Calculated properties

Formula & Space group & System & Theory & Remark & Result \\
\hline
zincite (OZn) & - & +1.8% shear deformation between [1$\bar{1}$00] and [0001] & Tersoff (force field) & - & energy relative to the unstrained cell 0.512 meV/atom; shear stress 0.764 GPa \\
beta-BaCu$_{2}$S$_{2}$ & - & under uniaxial strain of +1% in the [100] direction & PET-MAD-S 1.6 (machine-learned potential) & - & energy relative to the unstrained cell 0.782 meV/atom; uniaxial stress, positive in tension 1.282 GPa \\
monoclinic ordered PdNiGe$_{0.5}$Si$_{1.5}$ & Pm, no. 6 & +0.75% biaxial strain parallel to (010) & MACE-MPA-0 (machine-learned potential) & - & energy relative to the unstrained cell 0.747 meV/atom; mean in-plane stress, positive in tension 1.159 GPa \\
GaAlO3 & Cm & +0.75% biaxial strain in the (001) plane & GGA-PBEsol & - & energy relative to the unstrained cell 1.072 meV/atom; mean in-plane stress, positive in tension 2.623 GPa \\
hexagonal CdCu$_{2}$ & P6$_{3}$/mmc, no. 194 & under uniaxial strain of -2% in the [11$\bar{2}$0] direction & PET-OMat-S (machine-learned potential) & - & energy relative to the unstrained cell 1.501 meV/atom; uniaxial stress, positive in tension -1.684 GPa \\
orthorhombic O$_{5}$Ta$_{2}$ & Cmmm, no. 65 & +1% biaxial strain parallel to (100) & PET-MAD-S 1.6 (machine-learned potential) & - & energy relative to the unstrained cell 4.072 meV/atom; mean in-plane stress, positive in tension 4.646 GPa \\
orthorhombic ordered Zr$_{0.5}$Ti$_{0.5}$O$_{2}$ & Pmmm, no. 47 & under uniaxial strain of +2% in the [001] direction & PET-MAD-S 1.6 (machine-learned potential) & - & energy relative to the unstrained cell 5.336 meV/atom; uniaxial stress, positive in tension 7.253 GPa \\
FeB-type SiTi & - & -2.4% biaxial strain parallel to (100) & PET-OMAD-S (machine-learned potential) & - & energy relative to the unstrained cell 14.53 meV/atom; mean in-plane stress, positive in tension -6.845 GPa \\
orthorhombic FeSeTe & Pmn2$_{1}$, no. 31 & +1% biaxial strain parallel to (001) & GGA-PBE & - & energy relative to the unstrained cell 2.816 meV/atom; mean in-plane stress, positive in tension 2.446 GPa \\
GeSi3 & Cm & -2% biaxial strain in the (001) plane & PET-OMAD-S (machine-learned potential) & - & energy relative to the unstrained cell 9.717 meV/atom; mean in-plane stress, positive in tension -3.841 GPa \\
orthorhombic ordered GaTe$_{0.5}$Se$_{0.5}$ & Fmmm, no. 69 & -1% biaxial strain parallel to (001) & GGA-PBE & - & energy relative to the unstrained cell 1.327 meV/atom; mean in-plane stress, positive in tension -0.695 GPa \\
tetragonal AlFPbS$_{2}$ & P4/mmm, no. 123 & +4.5% shear deformation between [001] and [100] & GGA-PBEsol & - & energy relative to the unstrained cell 5.817 meV/atom; shear stress 2.409 GPa \\
trigonal Co$_{10}$Fe$_{3}$Pt & P3m1, no. 156 & -1% biaxial strain parallel to (0001) & EAM (force field) & - & energy relative to the unstrained cell 2.289 meV/atom; mean in-plane stress, positive in tension -3.289 GPa \\
TiNb2MoCo8 & P-4m2 & +2% biaxial strain in the (100) plane, other dimensions held & GGA-PBE & doubtful & energy relative to the unstrained cell 13.30 meV/atom \\
hexagonal AlC$_{2}$CdTi$_{4}$ & P$\bar{6}$m2, no. 187 & -0.8% biaxial strain parallel to (10$\bar{1}$0) & PET-OMAD-S (machine-learned potential) & - & energy relative to the unstrained cell 1.524 meV/atom; mean in-plane stress, positive in tension -2.168 GPa \\
CdI$_{2}$ & - & ultrathin sheet, under an in-plane biaxial strain of +3% & r2SCAN meta-GGA & - & energy relative to the unstrained cell 10.05 meV/atom; mean in-plane stress, positive in tension 0.984 N/m \\
Sn2HfTiO6 & Amm2 & -1.2% uniaxial strain along [001] & PET-MAD-S 1.6 (machine-learned potential) & - & energy relative to the unstrained cell 0.674 meV/atom; uniaxial stress, positive in tension -1.318 GPa \\
tetragonal ordered HgSe$_{0.5}$Te$_{0.5}$ & P$\bar{4}$m2, no. 115 & under uniaxial strain of -3% in the [001] direction & Stillinger-Weber (force field) & - & energy relative to the unstrained cell 2.866 meV/atom; uniaxial stress, positive in tension -0.968 GPa \\
SnSiO4 & Cmmm & +1.5% biaxial strain in the (010) plane & r2SCAN meta-GGA & - & energy relative to the unstrained cell 9.830 meV/atom; mean in-plane stress, positive in tension 10.63 GPa \\
monoclinic Hf$_{2}$MoSi$_{4}$Ti & Pm, no. 6 & -1% biaxial strain parallel to (001) & SevenNet-l3i5 (machine-learned potential) & - & energy relative to the unstrained cell 2.064 meV/atom; mean in-plane stress, positive in tension -2.114 GPa \\
CaYb & Pmmn & -0.75% uniaxial strain along [100] & GGA-PBEsol & - & energy relative to the unstrained cell 0.118 meV/atom; uniaxial stress, positive in tension -0.160 GPa \\
rhombohedral perovskite Cl$_{3}$CsGe & - & +1.5% biaxial strain parallel to (0001) & WC & - & energy relative to the unstrained cell 0.353 meV/atom; mean in-plane stress, positive in tension 0.356 GPa \\
GaIn$_{2}$SSe$_{2}$ & - & ultrathin sheet, -0.75% uniaxial strain along the shortest lattice vector & CHGNet 0.3.0 (machine-learned potential) & - & energy relative to the unstrained cell 0.085 meV/atom; uniaxial stress, positive in tension -0.133 N/m \\
orthorhombic LaO$_{3}$V & - & +1% equibiaxial strain in (001), other strain components zero & SevenNet-0 (machine-learned potential) & - & energy relative to the unstrained cell 2.358 meV/atom; mean in-plane stress, positive in tension 2.933 GPa \\